Task: estimate the PBEsol result for monoclinic Zn4Se3O [Cm].
Answer: E_form -0.74 eV atom⁻¹

Task: estimate the PBE result for cubic V2W3C [P4132].
Answer: E_form 0.01 eV atom⁻¹

Q: What does PBE give for cubic zirconium(III) nitride?
A: The E_form is -1.76 eV atom⁻¹.
Experiment gives ZrN (Fm-3m) a formation enthalpy of -87 kcal/mol (298 K).

Task: estimate the PBE result for tetragonal LaFe2Si2 [I4/mmm].
Answer: E_form -0.62 eV atom⁻¹